Calculated properties

## glassy InGaZnO₄, O atom (bonded to 1 In and 2 Zn; 3.58 Å from the defect) at an O vacancy (charge 0; the missing O was bonded to 2 Ga and 2 Zn; nearest metals Ga at 1.4 Å, Zn at 1.6 Å, Zn at 2.3 Å, Ga at 2.4 Å and Zn at 3.5 Å)
r²SCAN results
remark: not checked against measurements; a learned potential made the glass; with the core hole its sign may differ
O 1s BE shift (initial state only) vs. mean O BE of the defect-free film: -0.70 eV
initial-state contribution to the O 1s binding energy shift, referenced to the same atom with no defect present: -0.13 eV